DFT results

Q: What does DFT (PBEsol) give for the band of the bend of CH bonded to two C and Hf (the 2nd highest in wavenumber of 6 such; one mode per cell) at the reacting site after the step O-H* + (O)2Hf(C5H5)(NMe2)* → (O)3Hf(C5H5)* + HNMe2 (earlier: HfCp(NMe2)3 binds at O-H and loses NMe2 as HNMe2, then the grafted group loses NMe2 as HNMe2 to another O-H) on amorphous SiO2 with 4.1 OH per nm² (1.5 nm² cell) (remark: not checked against measurements; one small patch, and a learned potential made the glass; the product may have lower forms; rough, from few k-points)?
A: The IIR per cell (in-plane, x + y) is 0.2 km/mol.

Q: What does DFT (PBEsol) give for the band of the Si-H stretch of SiH bonded to Ge and two Si (one mode per cell) at the reacting site after the step SiH3CH3(g) → SiH2CH3* + H* (at two bonded surface atoms (bare Ge and bare Ge)) on otherwise hydrogen-covered silicon (110) face (A_cell = 1.3 nm²) (remark: not checked against measurements; the product may have lower forms)?
A: The IIR per cell (E ⊥ surface) is 6.6 km/mol.

Task: estimate the r2SCAN+rVV10 result for the band of the O-H stretch of weakly hydrogen-bonded OH bonded to Mo and Si (2 modes per cell) at the reacting site after the step O-H* + MoO2Cl2 → O-MoO2Cl* + HCl on 4H-SiC(0001), with one OH on each top Si atom (1.0 nm² cell) (remark: not checked against measurements; an idealized termination; the product may have lower forms).
Answer: IIR per cell (E ⊥ surface) 22 km/mol

Task: estimate the DFT (PBEsol) result for the band of the torsion of CH3 bonded to C (one mode per cell) at the reacting site after the step N-H* + Mo(NtBu)2(NMe2)2 → N-Mo(NtBu)2(NMe2)* + HNMe2 on β-Si3N4(0001) with 6.0 NH2 and 6.0 NH per nm² (1.5 nm² cell) (remark: not checked against measurements; the product may have lower forms; rough, from few k-points).
Answer: IIR per cell (in-plane, x + y) 0.6 km/mol

Q: What does rev-vdW-DF2 give for the band of the symmetric N-C stretch of CH3 bonded to N (4 modes per cell) at the reacting site after the step Hf(NMe2)4 → Hf(NMe2)3* + NMe2* on clean (0001) surface of ruthenium (A_cell = 1.0 nm²) (remark: not checked against measurements; the product may have lower forms)?
A: The IIR per cell (E ⊥ surface) is 44 km/mol.

Task: estimate the DFT (PBEsol) result for the band of the Al-N stretch of N bonded to Al and two C (mixed with the symmetric N-C stretch of CH3 bonded to N; one mode per cell) at the reacting site after the step SiMe3(NMe2) → SiMe3* + NMe2* on bare AlN(101̄0) surface (A_cell = 0.9 nm²) (remark: not checked against measurements; the product may have lower forms; rough, from few k-points).
Answer: IIR per cell (in-plane, x + y) 57 km/mol

Task: estimate the rev-vdW-DF2 result for the band of the bend of GeH bonded to Ge and two Si (2 modes per cell) at the reacting site before the step O-H* + MoO2Cl2 → O-MoO2Cl* + HCl on Si₀.₅Ge₀.₅(100) in which the dimer Si carries OH and the dimer Ge carries H, alternating sides along the row (A_cell = 1.2 nm²) (remark: not checked against measurements; one random arrangement of the alloy).
Answer: IIR per cell (E ⊥ surface) 0.7 km/mol

Task: estimate the r2SCAN+rVV10 result for the band of the Hf-O stretch of O bonded to Hf and Mo (the lower in wavenumber of 2 such; one mode per cell) at the reacting site after the step O-H* + MoO2Cl2 → O-MoO2Cl* + HCl on a-HfO₂ (6.7 OH/nm²) (A_cell = 1.2 nm²) (remark: not checked against measurements; one small patch, and a learned potential made the glass; the product may have lower forms).
Answer: IIR per cell (E ⊥ surface) 36 km/mol